crystal; space group; case; theory; remark; result; experimental value
C40 TiSi2; P6222; +1.5% uniaxial strain along [1-100]; HSEsol; -; computed band gap 0.00 eV; unstrained TiSi2 (face-centred orthorhombic, Fddd): band gap 0 eV (a metal, no gap)
zirconium vanadium niobium antimonide ZrVNbSb; #139; -; PBEsol; -; "density of states within about 0.2 eV of the Fermi level 0.844 states/eV per atom; shear modulus (Hill average) 47.53 GPa; Young's modulus (Hill average) 128.2 GPa; elastic constant C11 237.9 GPa; elastic constant C12 92.15 GPa; elastic constant C13 91.33 GPa"; -
C16H4I4N4; #2; -; HSE06+D3; -; "density 2.838 g/cm³; mean distance to the nearest neighbour 1.368 Å; lattice constant a 5.904 Å; lattice constant b 6.575 Å; lattice constant c 11.84 Å; mean distance from the I site to its first shell of neighbours 2.077 Å"; -
V4Mo3Ru2; P-3m1; -; HSE06; -; density of states within about 0.2 eV of the Fermi level 0.435 states/eV per atom; -
bismuth vanadium fluoride BiVF6; #148; -; SevenNet-l3i5 (machine-learned potential); -; bulk modulus 6 GPa; -
ZrTi5AlP2; Amm2; -; HSE06; -; energy of formation -0.78 eV/atom; -
Lu5Se4S; #139; -; r²SCAN; -; energy of formation -1.84 eV/atom; -
calcium ruthenium gold oxide Ca2RuAu3O6; #12; -; PBEsol; doubtful; energy of formation -1.37 eV/atom; -
RbSc5Te4Se4; #8; -; CHGNet 0.3.0+D3(BJ) (machine-learned potential); -; volume 27.0 Å³/atom; -
Ta4Mo3Ir intermetallic; #47; biaxially strained by +1.6% in the (001) plane; LDA; -; density of states within about 0.2 eV of the Fermi level 0.574 states/eV per atom; -
zirconium titanium vanadium sulfide Zr2TiVS8; #164; under 1 GPa pressure; HSE06+D3(BJ); -; computed band gap 0.00 eV; -
rubidium indium iodide RbIn3I4; #65; -; DSH; -; computed smallest direct gap 2.629 eV; -
TiCo intermetallic; #221; uniaxial [111] strain of -3.6%; LDA (VWN); doubtful; net moment 0.00 μB/atom; -
cobalt palladium silicide Co2PdSi2; #127; (100) plane strained biaxially by +2.4%, remaining dimensions unchanged; TASK; -; density of states within about 0.2 eV of the Fermi level 0.512 states/eV per atom; -
C6H18SSi2; #15; -; HSE06+D3; -; computed smallest direct gap 5.948 eV; -
C26H10N4Se4; P-1; on the lattice of C26H10N4S4; r2SCAN+D3(BJ); doubtful; mean electron mass 1.19 m_e; -
Ni3Pt2Ag intermetallic; #8; -; PBEsol; -; "density 14.16 g/cm³; mean distance to the nearest neighbour 2.544 Å; lattice constant a 13.55 Å; lattice constant b 2.687 Å; lattice constant c 4.609 Å; β of the conventional cell 109.6 °"; -
InNi2Al intermetallic; #123; -; SevenNet-l3i5 (machine-learned potential); -; energy of formation -0.41 eV/atom; -
Mn2Pd5Cu intermetallic; #139; -; MACE-MPA-0 (machine-learned potential); -; bulk modulus 141 GPa; -
K3TeO3F3; #146; biaxially strained by +3% in the (0001) plane; HSE06; -; mean electron mass 0.68 m_e; -
Ru2CuAl2Ga; I4/mmm; -; PBEsol; -; volume 13.2 Å³/atom; -
Sn3Ge2SiN8; #160; uniaxial [1-100] strain of +0.5%; HSE06; -; computed band gap 2.01 eV; -
HfZrPtCo intermetallic; #216; -; PBEsol; -; volume 16.8 Å³/atom; -
SnCdSSe; #59; -; PBEsol; -; lowest optical phonon at the zone centre (negative if imaginary) 18.72 cm⁻¹; -
Zn4Cd6SeSTe8; P1; +1% biaxial strain in the (001) plane, other dimensions held; Stillinger-Weber (force field); -; "energy relative to the unstrained cell 2.147 meV/atom; mean in-plane stress, positive in tension 1.129 GPa"; -
MgV2O6; P-31m; -; HSE06; -; computed band gap 2.86 eV; -
orthorhombic KCN; #59; -; r²SCAN; -; volume 22.6 Å³/atom; -
sodium yttrium indium iodide NaYIn2I6; #146; -; SevenNet-l3i5 (machine-learned potential); -; energy of formation -1.11 eV/atom; -
TaCrAl6; P4/mmm; -; r²SCAN; -; computed band gap 0.00 eV; -
AgSnZnMnSe4; C2; spins parallel; LDA; -; volume 24.7 Å³/atom; -
strontium gold oxide SrAuO2; #12; -; MGGAC; -; computed band gap 2.19 eV; -
barium uranium manganese sulfide Ba2UMnS6; #225; -; MGGAC; -; largest spin moment on one atom 3.758 μB; -